Computed values

## Ca2SF2 (No. 164)
DFT-r2SCAN results
energy of formation: -3.50 eV/atom

## YBiSe3 (No. 160), neutral Bi vacancy (V_Bi), Bi-rich growth conditions
r²SCAN+rVV10 results
defect formation energy: 3.18 eV

## ZnZrF6 (No. 148)
DFT-r2SCAN results
bulk modulus: 13 GPa

## (101) Cs2NaYBr6 surface (No. 14)
DFT-r2SCAN results
surface energy: 0.20 J/m2